Q: What does DFT (PBEsol) give for BaYAgSSe$_2$ [Cmcm]?
A: The volume is 24.8 Å³ per atom.

Task: estimate the BEEF-vdW result for orthorhombic copper germanium selenide [Imm2] (-1% equibiaxial strain in (001)).
Answer: electronic DOS in a window of about ±0.2 eV centered on the Fermi energy 0.171 states/eV per atom, strain energy 0.973 meV per atom and average of the two in-plane principal stresses (tension taken as positive) -0.651 GPa

Task: estimate the r2SCAN meta-GGA result for TiPd$_2$Zn [I4/mmm].
Answer: electronic DOS in a window of about ±0.4 eV centered on the Fermi energy 0.719 states/eV per atom, G$_{VRH}$ 60.11 GPa, aggregate Young's modulus Y (VRH) 161.6 GPa, highest Γ-point phonon frequency of the simulation cell 270.5 cm⁻¹ and ν$_H$ 0.344

Q: What does TM give for K3Sc3TeSe5 [Cm] (remark: doubtful)?
A: The electron band mass is 0.65 mₑ.

Q: What does r2SCAN meta-GGA give for HgPb$_2$I$_4$ [C2/m]?
A: The highest Γ-point phonon frequency of the simulation cell is 113.9 cm⁻¹.

Q: What does r2SCAN meta-GGA give for BaRhGe3 [Fmm2]?
A: The volume is 21.2 Å³ per atom.

Task: estimate the MGGAC result for CdHg2Zn2Te5 [R3m].
Answer: hole conductivity effective mass (directional harmonic mean) 0.245 mₑ

Task: estimate the N12 result for Mn2Al3 [I4/mmm].
Answer: electronic DOS in a window of about ±0.4 eV centered on the Fermi energy 0.835 states/eV per atom, electron spin polarization in an energy window around E$_F$ -68.27 % and max. atomic spin moment m$_s$ 1.331 Bohr magnetons